* La6MgAg5 (space group Immm): r2SCAN meta-GGA reflectance (450 nm) 46 %, reflectance (550 nm) 54 %, reflectance (633 nm) 54 %, reflectance (650 nm) 56 %
* CoPt2 (space group #71): r2SCAN meta-GGA reflectance (450 nm) 64 %, reflectance (550 nm) 67 %, reflectance (633 nm) 71 %, reflectance (650 nm) 72 %